Simulation summary

[revPBE] rutile MgF2 (P42/mnm), at 10 GPa: computed band-gap energy = 7.83 eV [measured: MgF2 (P42/mnm) at ambient pressure: optical gap 11.8 eV (single crystal)]
[DFT-r2SCAN] RhIr (Pmmm, No. 47), under uniaxial strain of -1% in the [001] direction: average volume per atom = 14.0 Å³/atom
[PET-OMAD-S (machine-learned potential)] AlIn3Sb2As2 (C2, No. 5): average volume per atom = 29.8 Å³/atom
[revPBE] SnTiBa2O6 (P4/mmm, No. 123) (remark: doubtful: it includes the strain energy of another functional's geometry): formation energy per atom = -2.42 eV per atom
[PBEsol+D3] SnGe2SiO8 (C2/m, No. 12): me* = 0.25 mₑ
[r²SCAN+D4] Al2SeS (P-6m2): computed minimum direct band gap = 2.729 eV
[rigid-ion Morse (force field)] high-temperature clinoenstatite (magnesium metasilicate), (001) in-plane biaxial strain of +3%, no out-of-plane cell relaxation: E(ε) − E(0) = 10.42 meV atom⁻¹, average in-plane stress (σxx + σyy)/2 (tensile > 0) = 4.437 GPa
[DFT-PBEsol] Sr2NCl (R-3m), +2% biaxial strain in the (0001) plane, other dimensions held (remark: without LO-TO splitting): highest phonon wavenumber at q = 0 (without LO–TO splitting) = 367 cm-1
[DFT-PBEsol] Cr2GeO4F2 (Pnma) (remark: not the ground state): formation energy per atom = -2.09 eV per atom
[vdW-DF-cx] KLaNb2O6 (P4/mmm) (remark: doubtful: it includes the strain energy of another functional's geometry): formation energy per atom = -3.09 eV per atom
[MACE-MPA-0 (machine-learned potential)] Cd2Rh (P4/mmm, No. 123): frequency of the lowest Γ-point optical mode (negative values denote imaginary frequencies) = 82.31 cm-1
[DFT-PBE] Al3GaIn2S9, two-dimensional crystal (remark: doubtful): CBM depth below vacuum = 5.52 eV
[DFT-r2SCAN] PbVCrO4 (Pnma): net spin moment = 0.71 μ_B/atom
[LDA (VWN)] caesium lead iodide (CsPbI3) (Pm-3m, No. 221): hole conductivity effective mass (directional harmonic mean) = 0.114 mₑ
[PBE+D3(BJ)] Mg3Au (P6_3/mmc, No. 194): mass density = 6.111 g/cm3, avg. NN distance rNN = 2.901 Å, a-axis length = 5.979 Å, lattice parameter c = 4.738 Å, ⟨dNN⟩ (Mg site, 12-fold coordination) = 2.965 Å [measured: a = 4.63, c = 8.44 Å (DO_18)]
[CHGNet 0.3.0 (machine-learned potential)] ferroelectric sodium nitrite, under uniaxial strain of -0.8% in the [010] direction (remark: doubtful: it relaxed to a cell whose proportions differ from the given one's by over 8%): frequency of the lowest Γ-point optical mode (negative values denote imaginary frequencies) = -52.90 cm-1